Simulation summary

Pt(MeCp)Me3 adsorbed on fluorinated anatase TiO2(101), with 5.2 terminal F and 5.2 bridging F per nm² (associative (non-dissociative) adsorption at 0.86 nm⁻²) was studied in HSE06-D3//r2SCAN+rVV10 (remark: not checked against measurements; the program warned about an electronic state; the gap nearly closes, so it's sensitive to the cell and method), where its adsorption energy (negative if bound) equals -0.65 eV.